Calculated properties

Within r2SCAN+rVV10, a C atom (in C4H12HfN2; bonded to 3 H and N; C-N 1.46 Å; one of 3 alike) of the adsorbed product of the step Hf(NMe2)3* → Hf(NMe2)2* + NMe2* (earlier: Hf(NMe2)4 dissociates at its bond to NMe2) on bare TiN(100) (coverage 0.86 per nm²) (remark: the program warned about the relaxation's electronic state; the product may have lower forms) is found to have a d_min(C–H) of 1.09 Å, a longest C-H bond distance of 1.11 Å and a perpendicular height above the outermost heavy atom of the adsorbate-free substrate of 2.8 Å.